DFT results

r2SCAN+rVV10 gives MnNb2S6 [C2/m] an electron effective mass along b of 0.10 m_e, an effective mass of electrons at an angle of 11° to the normal of the ab plane of 0.57 m_e and an electron effective mass me* at 11° from a of 2.5 m_e.
r2SCAN+rVV10 predicts that C7H19IN2 [P2_1] has an effective mass of electrons at an angle of 3° to the normal of the ab plane of 1.3 m_e, an electron effective mass along b of 2.8 m_e and an electron effective mass me* at 3° from a of 2.9 m_e.
r2SCAN+rVV10 predicts that C5H6F6O2 [P1] has an effective mass of electrons at an angle of 39° to the normal of the ab plane of 0.84 m_e, an electron effective mass me* at 3° from a of 0.94 m_e and an electron effective mass at 39° from the b axis of 6.6 m_e.
DFT (r2SCAN) predicts that Rb2Be3Se4 [Ibam] has an electron effective mass along b of 0.41 m_e, an electron effective mass along the a axis of 0.42 m_e and an electron effective mass along c of 0.62 m_e.
DFT (r2SCAN) gives TlAlSiO4 [Pnma] an electron effective mass along the a axis of 0.43 m_e, an electron effective mass along c of 0.59 m_e and an electron effective mass along b of 0.62 m_e.
r2SCAN+rVV10 gives RbAg2InBr6 [R3] a mn* parallel to the (001) plane of 0.33 m_e and an electron effective mass along c of 0.45 m_e.
DFT (r2SCAN) gives CuZnF5 [P21/c] an electron mass 5° off the c-axis of 2.2 m_e, an electron effective mass along b of 14 m_e and an electron effective mass at 5° from the normal to the bc plane of 28 m_e.
r2SCAN+rVV10 gives C9H11Cl3N2O5 [P-1] an electron effective mass at 10° from the b axis of 12 m_e.